Computed values

Calculations on rhombohedral Sn$_2$SiGe$_2$ (space group R3m) ((0001) biaxial strain, ε = -1.2%) with DFT (r2SCAN) yield a D(E) averaged from about 0.2 eV below to about 0.2 eV above E$_F$ of 0.097 states/eV per atom, an E$_{strained}$ − E$_{unstrained}$ of 3.524 meV per atom and an average in-plane stress (tensile positive) of -1.611 GPa.
With DFT-PBEsol, we obtain for monoclinic InCu$_2$BaSe$_3$S (space group Cm) ([010] axis strained uniaxially by -3%) a D(E) averaged from about 0.2 eV below to about 0.2 eV above E$_F$ of 0.375 states/eV per atom, an E$_{strained}$ − E$_{unstrained}$ of 4.738 meV per atom and a uniaxial stress σ (positive in tension) of -2.045 GPa.
With r2SCAN+D3(BJ), we obtain for rhombohedral In$_3$Se$_4$ (space group R$\bar{3}$m) ([1$\bar{1}$00] axis strained uniaxially by -3.6%) a D(E) averaged from about 0.2 eV below to about 0.2 eV above E$_F$ of 0.157 states/eV per atom, an E$_{strained}$ − E$_{unstrained}$ of 8.777 meV per atom and a uniaxial stress σ (positive in tension) of -3.018 GPa.
With PBEsol+U, we obtain for orthorhombic La$_5$P$_4$S (space group Immm) a D(E) averaged from about 0.2 eV below to about 0.2 eV above E$_F$ of 0.231 states/eV per atom.
Calculations on orthorhombic Ni$_2$CoFe (space group Imm2) with MVS yield a D(E) averaged from about 0.2 eV below to about 0.2 eV above E$_F$ of 0.848 states/eV per atom, a Fermi velocity averaged over the Fermi surface of 3.330 10⁵ m/s, a spin polarisation near the Fermi level of -71.53 % and a largest atomic spin magnetic moment of 2.881 Bohr magnetons.
With DFT-PBEsol, we obtain for orthorhombic AlLuC (space group Cmcm) a D(E) averaged from about 0.2 eV below to about 0.2 eV above E$_F$ of 0.123 states/eV per atom.
With DFT (r2SCAN), we obtain for trigonal In$_2$GeSTe$_2$ (space group P3m1) a D(E) averaged from about 0.2 eV below to about 0.2 eV above E$_F$ of 0.257 states/eV per atom.
Calculations on trigonal V$_6$CO$_2$ (space group P$\bar{3}$1m) with r2SCAN+rVV10 yield a D(E) averaged from about 0.2 eV below to about 0.2 eV above E$_F$ of 0.757 states/eV per atom.
With MS2, we obtain for CoPtCu3Al3 (space group P4mm) a D(E) averaged from about 0.2 eV below to about 0.2 eV above E$_F$ of 0.265 states/eV per atom, a spin polarisation near the Fermi level of 12.45 % and a largest atomic spin magnetic moment of 0.850 Bohr magnetons.
Calculations on orthorhombic PtLa$_4$Se$_3$ (space group Cmmm) with DFT (r2SCAN) yield a D(E) averaged from about 0.2 eV below to about 0.2 eV above E$_F$ of 0.676 states/eV per atom.
With hybrid DFT (HSE06), we obtain for orthorhombic NiRu$_3$Zr$_2$Si$_2$Ge (space group Amm2) a D(E) averaged from about 0.2 eV below to about 0.2 eV above E$_F$ of 0.429 states/eV per atom.
Calculations on monoclinic Sc$_4$La$_2$As$_2$S (space group Cm) ((001) biaxial strain, ε = -1.6%) with hybrid DFT (HSE06) yield a D(E) averaged from about 0.2 eV below to about 0.2 eV above E$_F$ of 0.601 states/eV per atom, an E$_{strained}$ − E$_{unstrained}$ of 4.545 meV per atom and an average in-plane stress (tensile positive) of -1.849 GPa.